DFT results

Within DFT (r2SCAN), CaFe₂Si₂ (I4/mmm) (uniaxially strained by +1% along [100]) is found to have a magnetic moment of 0.81 μB per atom. TlCoF₆ (R3̄) was studied in DFT (PBEsol), where its elastic constant C13 equals 22.98 GPa, its elastic constant C33 equals 66.42 GPa, its elastic constant C44 equals 32.78 GPa, its largest spin moment on one atom equals 3.053 μB, its Poisson's ratio (Hill average) equals 0.180 and its longitudinal speed of sound in a polycrystal equals 2.955 km/s. Ta₄Mo (R3̄m) was studied in DFT (PBEsol), where its bulk modulus equals 221 GPa. Within optB86b-vdW, Nb₄C₃N (Fmm2) (remark: doubtful: it includes the strain energy of another functional's geometry) is found to have an energy of mixing from NbN and NbC in the P-6m2 structure of -16.70 meV/atom. Within vdW-DF2, BeCuAgGeTe4 (I-4) is found to have a formation energy of -0.14 eV per atom. Pb₃ZnTe₄ (C2/m) was studied in GFN1-xTB (tight binding), where its shear modulus (Hill average) equals 26.22 GPa, its Young's modulus (Hill average) equals 70.17 GPa, its Poisson's ratio (Hill average) equals 0.338, its longitudinal speed of sound in a polycrystal equals 3.524 km/s, its transverse speed of sound in a polycrystal equals 1.742 km/s and its elastic Debye temperature equals 190.0 K. KHf2N3 (P-3m1) was studied in DFT (r2SCAN), where its volume equals 13.8 Å³ per atom. Within HISS+SOC, GaAl4As2N3 (C2) is found to have a computed smallest direct gap of 2.594 eV.